First-principles data

Rb2SrZn2O4 (rubidium strontium zinc oxide) (C2/m, No. 12)
functional: the study of doping limits (r²SCAN, against HSE06's band edges)
p-type doping limit above the valence-band top: 0.80 eV
n-type doping limit below the conduction-band bottom: -0.06 eV

Sc5HfN4 (C2/m), neutral N vacancy
functional: r2SCAN
change of the net moment by a vacancy: 0.00 μB

CsCl-type HfRh
functional: r2SCAN
bulk modulus: 189 GPa

Cs3TiTe3 (cesium titanium telluride) (C2/m, No. 12)
functional: r²SCAN+rVV10
density: 4.41 g/cm³
energy above competing phases: -1 meV/atom
cohesive energy: 3.30 eV/atom

PdAsSe (P213)
functional: r2SCAN
density: 7.46 g/cm³
energy above competing phases: -49 meV/atom
cohesive energy: 3.55 eV/atom
states at Fermi level: 0.52 per eV per atom
experiment: PdAsSe (kalungaite, Pa-3): density 7.59 g/cm³ (calculated from X-ray cell, natural mineral)

MgAlON (01-18) surface (R3m, No. 160)
functional: r²SCAN+rVV10
surface energy: 2.13 J/m2

Sc4As3Te (Cmmm, No. 65), carbon at an interstitial site
functional: PBEsol
binding energy of one added C atom: -2.98 eV
volume that one added C atom takes up: 6.8 Å³
change of the cell's net moment with one C atom added: 0.00 μB

Sr8Ga8O19 (strontium gallium oxide) (Cm, No. 8), (010) surface plane
functional: r2SCAN
surface energy: 1.48 J/m2

Ir2GaGe2 (P-3m1), (01-11) surface
functional: r2SCAN
work function: 4.62 eV

Zr2Se2S (P2_1/m, No. 11)
functional: r²SCAN+D4
density: 5.39 g/cm³
states at Fermi level: 0.126 per eV per atom

Li24Nb7WO32 (lithium niobium tungsten oxide) (Cm, No. 8)
functional: HSE06
calculated band gap: 1.67 eV

ZrCu2P2 (zirconium copper phosphide) (P-3m1, No. 164)
functional: r2SCAN
density: 6.04 g/cm³
energy above competing phases: -79 meV/atom
cohesive energy: 4.83 eV/atom
states at Fermi level: 0.11 per eV per atom